Computed values

[MACE-MPA-0 (machine-learned potential)] InGa₂As₃ (Cm, #8), neutral Vac_As (next to 1 Ga and 3 In), biaxial ε_∥ = +0.8% in (101̄0) ({211} in cubic indices), 24 atoms/cell, μ_i from the pure elements: defect formation enthalpy ΔH_f = 1.50 eV